DFT results

Al2 Ga3 N5 in Imm2, orthorhombic by DFT-PBEsol (remark: without LO-TO splitting) → highest optical phonon frequency at Γ 744 1/cm